crystal	space group	case	method	remark	isotropic ¹³⁹La hyperfine coupling a [MHz]	axial ¹³⁹La hyperfine coupling b (A∥ = a + 2b) [MHz]
hexagonal La2O3	P-3m1	vacancy of O next to a vacancy of O, charge -2, spin 1, on the O site with 6 La at a mean 2.73 Å and the O site with 4 La at a mean 2.39 Å, about Cs symmetry, nucleus: La with 6 O at 2.38 to 2.85 Å, 3.69 Å from the atom with the most spin	DD-PBE0 on HSE06 geometries	hardly checked against measurements for such a metal; the orbital term is left out, and may be large; the isotropic part lacks core polarization	-37.5	3.82